PET-OMat-S (machine-learned potential) run on Au₂CoCuIn₂ in P3m1, trigonal (remark: without LO-TO splitting) finished: highest zone-center phonon frequency = 158 cm⁻¹
PET-OMAD-S (machine-learned potential) run on CdMgPt₃Si in R3m, rhombohedral (remark: without LO-TO splitting) finished: highest zone-center phonon frequency = 358 cm⁻¹